Computed values

| crystal | case | theory | remark | result |
|---|---|---|---|---|
| gaseous TiCl(OMe)2 | name: chlorodimethoxotitanium | PBE0-D3(BJ)//ωB97X-D3(BJ) | not checked against measurements; a ground state's spin is unsure | adiabatic electron affinity EA_ad 0.58 eV; VDE (anion) 1.05 eV |
| gaseous SiMeCl2 | name: dichloro(methyl)silicon | CCSD(T)//ωB97X-D3(BJ) | - | adiabatic electron affinity EA_ad 2.22 eV |
| gaseous GaMe2Et | name: ethyldimethylgallium | PBE0-D3(BJ)//ωB97X-D3(BJ) | not checked against measurements; the ion is at best metastable | adiabatic electron affinity EA_ad -0.11 eV; VDE (anion) 0.67 eV |
| gaseous ZnMe(CH2SiMe3) | name: methyl(trimethylsilylmethyl)zinc | B2GP-PLYP-D3(BJ)//ωB97X-D3(BJ) | not checked against measurements; more diffuse functions might bind the anion more; the ion is at best metastable | adiabatic electron affinity EA_ad -0.37 eV; VDE (anion) 0.15 eV |
| gaseous Mo(MeCp)(CO) | name: carbonyl(methylcyclopentadienyl)molybdenum | ωB97M-V//ωB97X-D3(BJ) | not checked against measurements; a ground state's spin is unsure | adiabatic electron affinity EA_ad 0.65 eV; VDE (anion) 0.75 eV |
| gaseous IrOCl | name: chlorooxoiridium | r2SCAN-D4//ωB97X-D3(BJ) | not checked against measurements; a ground state's spin is unsure | adiabatic electron affinity EA_ad 2.60 eV; VDE (anion) 2.64 eV |
| gaseous CF3CHFCF3 | name: 1,1,1,2,3,3,3-heptafluoropropane | B2GP-PLYP-D3(BJ)//ωB97X-D3(BJ) | not checked against measurements | adiabatic electron affinity EA_ad (pronounced bond stretching in the anion) 0.16 eV; VDE (anion optimizes to a highly stretched structure) 3.18 eV |
| gaseous Hf(MeCp) | name: (methylcyclopentadienyl)hafnium | r2SCAN-D4//ωB97X-D3(BJ) | not checked against measurements; a ground state's spin is unsure; more diffuse functions might bind the anion more | adiabatic electron affinity EA_ad 0.51 eV; VDE (anion) 0.48 eV |
| gaseous AuF2 | name: gold difluoride | CCSD(T)//ωB97X-D3(BJ) | not checked against measurements; includes a large, rough spin-orbit shift | adiabatic electron affinity EA_ad 4.48 eV |
| gaseous CH2FCHF2 | name: 1,1,2-trifluoroethane | r2SCAN-D4//ωB97X-D3(BJ) | not checked against measurements; the ion is at best metastable | adiabatic EA with the anion optimized to a complex of weakly interacting fragments -0.21 eV; vertical photodetachment energy of the anion (loosely associated fragments) 3.47 eV |
| gaseous Ir(CO)(OH2) | name: aqua(carbonyl)iridium | ωB97M-V//ωB97X-D3(BJ) | not checked against measurements | adiabatic electron affinity EA_ad 0.62 eV |
| gaseous HfCp(NH2)3 | name: triamido(cyclopentadienyl)hafnium | r2SCAN-D4//ωB97X-D3(BJ) | not checked against measurements; the ion is at best metastable | adiabatic electron affinity EA_ad -0.71 eV; VDE (anion) 0.42 eV |
| gaseous BF3 | name: boron trifluoride | CCSD(T)//ωB97X-D3(BJ) | not checked against measurements; the ion is at best metastable | adiabatic electron affinity EA_ad -0.64 eV; VDE (anion) 0.91 eV |
| gaseous SiEt2 | name: diethylsilicon | CCSD(T)//ωB97X-D3(BJ) | - | adiabatic electron affinity EA_ad 0.56 eV |
| gaseous SiO | name: silicon monoxide | r2SCAN-D4//ωB97X-D3(BJ) | not checked against measurements; more diffuse functions might bind the anion more | adiabatic electron affinity EA_ad 0.30 eV; VDE (anion) 0.33 eV |
| gaseous SiH2F | name: fluorosilyl radical | r2SCAN-D4//ωB97X-D3(BJ) | this method's mean absolute error is over its lab check's limit | adiabatic electron affinity EA_ad 1.31 eV |
| gaseous PH2(SiH3) | name: (silyl)phosphine | B2GP-PLYP-D3(BJ)//ωB97X-D3(BJ) | not checked against measurements; the ion is at best metastable | adiabatic electron affinity EA_ad -0.68 eV; VDE (anion) 0.58 eV |
| gaseous Te(OiPr) | name: isopropoxotellurium | ωB97M-V//ωB97X-D3(BJ) | not checked against measurements | adiabatic electron affinity EA_ad 1.87 eV |
| gaseous Mo(NtBu)2Me | name: bis(tert-butylimido)(methyl)molybdenum | PBE0-D3(BJ)//ωB97X-D3(BJ) | not checked against measurements; a ground state's spin is unsure | adiabatic electron affinity EA_ad 0.99 eV; VDE (anion) 1.11 eV |
| gaseous GaH(NMe2)2 | name: bis(dimethylamido)hydridogallium | r2SCAN-D4//ωB97X-D3(BJ) | not checked against measurements; the ion is at best metastable | adiabatic electron affinity EA_ad 0.14 eV; VDE (anion) 1.21 eV |
| gaseous C6H5I | name: iodobenzene | r2SCAN-D4//ωB97X-D3(BJ) | not checked against measurements | adiabatic electron affinity EA_ad 0.63 eV; VDE (anion) 2.05 eV |
| gaseous HfCp(OMe)2 | name: (cyclopentadienyl)dimethoxohafnium | PBE0-D3(BJ)//ωB97X-D3(BJ) | not checked against measurements; more diffuse functions might bind the anion more; the ion is at best metastable | adiabatic electron affinity EA_ad 0.00 eV; VDE (anion) 0.04 eV |
| gaseous Hf(OiPr)4 | name: tetraisopropoxohafnium | ωB97M-V//ωB97X-D3(BJ) | not checked against measurements; the ion is at best metastable | adiabatic electron affinity EA_ad -0.67 eV; VDE (anion) 1.48 eV |
| gaseous Fe(C6H6) | name: (benzene)iron | PBE0-D3(BJ)//ωB97X-D3(BJ) | not checked against measurements; a ground state's spin is unsure | adiabatic electron affinity EA_ad 0.49 eV; VDE (anion) 0.48 eV |
| gaseous BOF | name: fluorooxoboron | ωB97M-V//ωB97X-D3(BJ) | not checked against measurements; the ion is at best metastable | adiabatic electron affinity EA_ad -0.09 eV; VDE (anion) 1.14 eV |
| gaseous AlMe2Et | name: ethyldimethylaluminium | r2SCAN-D4//ωB97X-D3(BJ) | not checked against measurements; the ion is at best metastable | adiabatic electron affinity EA_ad 0.09 eV; VDE (anion) 0.79 eV |
| gaseous Al(SH) | name: (sulfanyl)aluminium | PBE0-D3(BJ)//ωB97X-D3(BJ) | not checked against measurements; more diffuse functions might bind the anion more | adiabatic electron affinity EA_ad 0.43 eV; VDE (anion) 0.47 eV |
| gaseous SiF(NH2) | name: amidofluorosilicon | r2SCAN-D4//ωB97X-D3(BJ) | not checked against measurements; the ion is at best metastable | adiabatic electron affinity EA_ad -0.14 eV; VDE (anion) 0.69 eV |
| gaseous GeCl3(NH3) | name: amminetrichlorogermanium | ωB97M-V//ωB97X-D3(BJ) | not checked against measurements | adiabatic EA with the anion optimized to a complex of weakly interacting fragments 3.62 eV |
| gaseous MoO2Cl(NMe3) | name: chlorodioxo(trimethylamine)molybdenum | ωB97M-V//ωB97X-D3(BJ) | not checked against measurements; a ground state's spin is unsure | adiabatic electron affinity EA_ad 1.18 eV |
| gaseous HfF2(NMe2)2 | name: bis(dimethylamido)difluorohafnium | ωB97M-V//ωB97X-D3(BJ) | not checked against measurements; the ion is at best metastable; a dipole-bound anion wouldn't show in this basis | adiabatic electron affinity EA_ad -0.18 eV |
| gaseous SiH(PH3) | name: hydrido(phosphine)silicon | ωB97M-V//ωB97X-D3(BJ) | not checked against measurements | adiabatic electron affinity EA_ad 0.66 eV |